Simulation summary

Cd4S2SeTe (Pm), at 2 GPa by DFT (PBEsol) → maximum first-shell bond length around tellurium 2.769 Å, volumetric strain -3.462 %
WMo3Te8 (Pmm2), +2% uniaxial strain along [100] by rev-vdW-DF2 → maximum first-shell bond length around tellurium 2.746 Å, average transverse strain -0.440 %
HfSnSe₂Te₂ (Pm, no. 6), ε_biax = +2.4% in the (100) plane by r2SCAN+D3(BJ) → maximum first-shell bond length around tellurium 2.966 Å, out-of-plane strain normal to (100) -2.722 %
ordered W₀.₅Mo₀.₅Te₂ (P2₁/m, no. 11), +3.6% [100] uniaxial strain by PBE+D3(BJ) → maximum first-shell bond length around tellurium 2.868 Å, average transverse strain -1.149 %